DFT results

At the DD-PBE0 level, oxygen interstitial (O_i) in a-In-Ga-Zn-O with In:Ga:Zn = 2:3:1 (at a site where it rests at charge 0 as a peroxide ion, with O bonded to Ga at 2.09 Å, In at 2.26 Å, In at 2.42 Å, and O bonded to In at 2.18 Å, In at 2.28 Å, Fermi level at the conduction band minimum, against ½O2) (remark: a learned potential made the glass; not checked against measurements, and a related check on crystals missed; one site in one model) shows a formation energy (charge 0) of 0.93 eV. At the r2SCAN+rVV10//rev-vdW-DF2 level, CH3C(CH2)CH2 adsorbed on the (100) facet of NiAl with Al as the terminating layer (remark: the same calculation in rev-vdW-DF2 missed its lab check) shows a formation energy (against CH4(g) and H2(g)) of 2.21 eV.